Simulation summary

CaAg2Ga (R-3m) / vdW-DF-cx (remark: doubtful: it relaxed to a cell whose proportions differ from the given one's by over 8%) / density of states within about 0.2 eV of the Fermi level 0.375 states/eV per atom / mean Fermi velocity 8.260 10⁵ m/s / shear modulus (Hill average) 16.75 GPa / Young's modulus (Hill average) 42.63 GPa / elastic constant C11 122.5 GPa / elastic constant C12 50.76 GPa